Q: What does HSE give for Ca on Ga's site next to Cd on Ga's site in wurtzite GaN [P63mc] (charge +1, spin 3/2, about C1 symmetry, nucleus: Ca with 4 N at 2.19 to 2.26 Å, part of the defect, 2.26 Å from the atom with the most spin) (remark: a state with opposed spins is lower; the ground state is unsure; the isotropic part lacks core polarization)?
A: The isotropic ⁴³Ca hyperfine coupling a is -8.48 MHz and the anisotropic ⁴³Ca hyperfine constant b (A∥ = a + 2b) is -1.99 MHz.